- Sc3Rh4Sb3 [Imm2, orthorhombic]: r²SCAN shear modulus 63 GPa, Young's modulus 163 GPa
- Re2OsIr [P-6m2, hexagonal]: r²SCAN shear modulus 237 GPa, Young's modulus 596 GPa